DFT results

DFT-r2SCAN gives Ni2Sc6Si [#189] (remark: the magnetic order is undecided) a magnetization M of 0.15 μ_B/atom.

a test of r2SCAN's magnetic order (no splitting calculated) predicts that ilmenite-type manganese metastannate (remark: not an altermagnet) has an average altermagnetic spin splitting (HSE06) of 0.000 eV.

DFT-r2SCAN predicts that Co6FeMn5 [#65] has a volumetric mass density of 8.26 g/cc, a signed distance to the hull of all other phases (positive above) of 60 meV per atom, an E_coh of 4.24 eV per atom and a density of states at the Fermi energy of 0.71 per eV per atom.

DFT-r2SCAN gives the Co5B16(100) surface [#51] (non-spin-polarized) a work function of 5.37 eV.